According to GGA-PBEsol, Ag5Co3PdSn3 (P3m1) (remark: doubtful: the cell and its end members may not have kept one structure) has an energy of mixing from Co4Ag5Sn3 and Pd4Ag5Sn3 in the P3m1 structure of 20.44 meV/atom.